At the DD-r²SCANH with spin-orbit coupling level, Cu2Mg11S12 in P-3m1, trigonal shows a DD-r2SCANH minimum direct gap minus fundamental gap of 0.00 eV.